Calculated properties

1. cubic Y2O3, (N(O) + H(i)) complex, global-minimum configuration found for each charge state: DD-r2SCAN (remark: not checked against measurements) Ω_rel at q = 0 3.6 Å^3, (dE_f/dε_∥)_min over orientations, (001) biaxial strain, tension positive, q = 0 -52 meV/%, (dE_f/dε_∥)_max over orientations, (001) biaxial strain, tension positive, q = 0 -12 meV/%, strain derivative of the defect formation energy for uniaxial stress along [110] (tensile strain positive), charge state 0, minimum over defect orientations -43 meV/%, rate of change of the formation energy with uniaxial-stress tensile strain along [110], q = 0, highest value over orientations 8 meV/%
2. Co (Fm-3m, cubic), O–vacancy complex, FM, O coordinated by 5 Co: RPBE (remark: rough, from a coarse k-mesh) V_rel 3.7 Å^3
3. anatase TiO2 (I4_1/amd, tetragonal), Cl(i), most stable configuration on the diffusion path: r2SCAN meta-GGA (remark: a rival form or path lies close; not checked against measurements) V_rel (q = -1, EF = VBM) 17.0 Å^3, V_rel (q = -1, EF = CBM) 17.6 Å^3
4. Al (Fm-3m, cubic), O(i): r2SCAN meta-GGA defect relaxation volume (216-site supercell) 9.8 Å^3, distance from the point-defect atom to the closest aluminum atom 1.87 Å
5. 4H-SiC (P63mc), Cl on C's site next to interstitial H, in its lowest form at each charge: HSE06 hybrid DFT (remark: not checked against measurements) V_rel (q = +2, EF = VBM) 13.1 Å^3, V_rel (q = +2, EF = CBM) 13.8 Å^3, strain derivative of the defect formation energy, dE_f/dε, for biaxial tension in the (001) plane, q = +2, EF at the VBM -418 meV/%, minimum ∂E_form/∂ε over orientations, uniaxial tension along [100] with lateral relaxation, charge state +2, Fermi level at Ev -169 meV/%, formation energy change per unit tensile strain under [100] uniaxial stress, highest value over orientations, q = +2, EF at the valence band maximum -157 meV/%
6. wurtzite GaN (P63mc), interstitial Ca, in the lowest form on its migration path: DFT (PBEsol) (remark: not checked against measurements) V_rel (q = +2, EF = VBM) 20.0 Å^3, V_rel (q = +2, EF = CBM) 31.2 Å^3
7. Al2Pt (Fm-3m, cubic), migration of the N interstitial, highest-energy TS for 3D migration, N coordination: 2 Al + 1 Pt: r2SCAN meta-GGA (remark: rough, from a coarse k-mesh) V_rel 8.9 Å^3
8. Si, H(i), global-minimum configuration found for each charge state: HSE06 hybrid DFT V_rel (q = -1, EF = VBM) 0.2 Å^3, V_rel (q = -1, EF = CBM) 3.1 Å^3, strain derivative of the defect formation energy, dE_f/dε, for biaxial tension in the (001) plane, q = -1, EF at the VBM -2 meV/%, minimum ∂E_form/∂ε over orientations, uniaxial tension along [110] with lateral relaxation, charge state -1, Fermi level at Ev -8 meV/%, formation energy change per unit tensile strain under [110] uniaxial stress, highest value over orientations, q = -1, EF at the valence band maximum 7 meV/%
9. ZrHfO4 (Pc, monoclinic), (F(O) + N(O)) complex, ordered alloy, lowest-energy configuration for each charge state: HSE06 hybrid DFT (remark: not checked against measurements) V_rel (q = +2, EF = VBM) 5.9 Å^3, V_rel (q = +2, EF = CBM) 9.4 Å^3, strain derivative of the defect formation energy, dE_f/dε, for biaxial tension in the (001) plane, q = +2, EF at the VBM -79 meV/%, dE^f/dε under [100] uniaxial tension, charge state +2, EF = EV -12 meV/%
10. c-BN, Cl(i), most stable configuration on the diffusion path: DFT (PBEsol) (remark: not checked against measurements) V_rel (q = +1, EF = VBM) 19.8 Å^3, V_rel (q = +1, EF = CBM) 20.2 Å^3
11. GaP, (N(P) + V(P)) complex, global-minimum configuration found for each charge state: DD-r2SCAN (remark: not checked against measurements) V_rel (q = +3, EF = VBM) -0.9 Å^3, V_rel (q = +3, EF = CBM) -9.5 Å^3, lowest (most negative or least positive) strain derivative of the formation energy among defect orientations, (001) biaxial tension, charge state +3, Fermi level at the valence band maximum -41 meV/%, biaxial strain coefficient of the defect formation energy ((001) plane, tensile positive), highest value over all orientations, charge state +3, Fermi energy at the valence-band edge 29 meV/%, minimum ∂E_form/∂ε over orientations, uniaxial tension along [110] with lateral relaxation, charge state +3, Fermi level at Ev -45 meV/%, formation energy change per unit tensile strain under [110] uniaxial stress, highest value over orientations, q = +3, EF at the valence band maximum 18 meV/%
12. MgO, Ga(Mg), global-minimum configuration found for each charge state: HSE06 hybrid DFT (remark: not checked against measurements) V_rel (q = -1, EF = VBM) 14.7 Å^3, V_rel (q = -1, EF = CBM) 4.4 Å^3, strain derivative of the defect formation energy, dE_f/dε, for biaxial tension in the (001) plane, q = -1, EF at the VBM -209 meV/%, dE^f/dε under [110] uniaxial tension, charge state -1, EF = EV -100 meV/%